Calculated properties

PBEsol gives Nb substituting for Ti in TiCoPtAl (I-4m2) (1 in 8) a lattice constant a of 3.908 Å, a cell parameter along the c axis of 7.064 Å, an average distance from the impurity site to the 12 nearest atoms of 2.696 Å and a per-atom volume change ΔV/V_0 of 0.737 %.

r2SCAN gives Ge substituting for As (site 4 of 4) in Ga5AlN2As4 (Cm) (1 in 12) a lattice constant a of 16.11 Å, a b-axis length of 3.693 Å, a cell parameter along the c axis of 7.595 Å, an average distance from the impurity site to the 4 nearest atoms of 2.396 Å and a per-atom volume change ΔV/V_0 of -0.073 %.

r2SCAN gives Al1 Co4 Y1 (#187) a lattice constant a of 5.040 Å and a cell parameter along the c axis of 3.890 Å.

HSE06 predicts that Al2 As1 In1 P2 (#119) has a lattice constant a of 4.015 Å, a cell parameter along the c axis of 17.07 Å, a ρ of 3.690 g cm⁻³, an average nearest-neighbor distance ⟨d_NN⟩ of 2.427 Å and a minimum nearest-neighbour distance of 2.392 Å.

HSE06 gives Cd on the Mg site (site 2 of 2) in β-MgMoO₄ (substitution level 1/8) a lattice constant a of 10.43 Å, a b-axis length of 9.335 Å, a cell parameter along the c axis of 7.070 Å, an average distance from the impurity site to the 6 nearest atoms of 2.252 Å and a per-atom volume change ΔV/V_0 of 2.244 %.

r2SCAN+D3(BJ) gives Pb substituting for Sn (site 3 of 5) in CdSn5O6 (P1) (1 in 15) a lattice constant a of 5.407 Å, a b-axis length of 5.835 Å, a cell parameter along the c axis of 7.677 Å, an average distance from the impurity site to the 4 nearest atoms of 2.365 Å and a per-atom volume change ΔV/V_0 of 1.215 %.

r2SCAN predicts that Al1 As1 Ga5 P5 (#156) has a lattice constant a of 3.871 Å and a cell parameter along the c axis of 19.15 Å.

HSE06 predicts that As2 In5 P2 Sb1 (#8) has a lattice constant a of 14.34 Å, a b-axis length of 4.320 Å, a cell parameter along the c axis of 10.58 Å, a ρ of 5.290 g cm⁻³, an average nearest-neighbor distance ⟨d_NN⟩ of 2.601 Å and an interaxial angle β in the conventional cell of 119.6 deg.